Computed values

| Compound | System | Theory | Remark | Result |
|---|---|---|---|---|
| a-HfO<sub>2</sub> slab with 6.7 surface OH per nm² | reaction C4H10N* + H2O → BuNH2 + OH* at a full inhibitor layer of butylamine (bound by BuNH2 + OH* → C4H10N* + H2O; 4.2 per nm²), cell footprint 1.19 nm² | r²SCAN+rVV10 | an unconfirmed saddle; one patch of a glass that a learned potential made | d<sub>TS</sub>(H–N) of the bond formed in the reaction 1.61 Å; d<sub>TS</sub>(O–Hf) of the bond formed in the reaction 2.37 Å; d<sub>TS</sub>(O–H) of the bond cleaved in the reaction 1.02 Å; shorter of the two scissile nitrogen–hafnium bond distances at the transition state 2.26 Å; longer of the two scissile N–Hf bond lengths in the TS geometry 2.65 Å; minimum possible magnitude of the transition state's imaginary frequency 46 cm-1 |
| beta-Si<sub>3</sub>N<sub>4</sub> (10-10) surface, 4.5 NH<sub>2</sub>/nm² + 4.5 NH/nm² | reaction N-H* + SiMe3(NMe2) → N-SiMe3* + HNMe2 (first ligand exchange), cell cross-section 1.32 nm² parallel to the surface | r²SCAN+rVV10 | - | transition-state interatomic distance of the H–N bond made in the reaction 1.03 Å; transition-state interatomic distance of the Si–N bond made in the reaction 2.53 Å; d(N–H) at the TS (bond cleaved) 2.12 Å; d(Si–N) at the TS (bond cleaved) 1.91 Å; lower bound on the imaginary mode frequency at the first-order saddle point 72 cm-1 |
| α-cristobalite SiO2(101) with 4.9 single silanols per nm² | reaction O-Zr(C5H5)(NMe2)2* → O-Zr(C5H5)(NMeCH2)* + HNMe2 (hydrogen transfer between ligands; following O-H* + ZrCp(NMe2)3 → O-Zr(C5H5)(NMe2)2* + HNMe2; the grafted Zr is bonded to one O of the surface), 1.63 nm² cell | r²SCAN+rVV10 | - | transition-state interatomic distance of the H–N bond made in the reaction 1.33 Å; transition-state interatomic distance of the Zr–C bond made in the reaction 2.44 Å; d(C–H) at the TS (bond cleaved) 1.50 Å; d(Zr–N) at the TS (bond cleaved) 2.19 Å; lower bound on the imaginary mode frequency at the first-order saddle point 1420 cm-1 |
| clean TiN(100) surface | reaction Ru(tmm)(CO)3 → C7H5O3Ru* + H* (by C-H scission, with the H going to the surface's N; Ru(tmm)(CO)3 = tricarbonyl(trimethylenemethane)ruthenium), cell footprint 1.16 nm² | r²SCAN+rVV10 | - | d<sub>TS</sub>(H–N) of the bond formed in the reaction 1.27 Å; d<sub>TS</sub>(C–H) of the bond cleaved in the reaction 1.54 Å; minimum possible magnitude of the transition state's imaginary frequency 1304 cm-1 |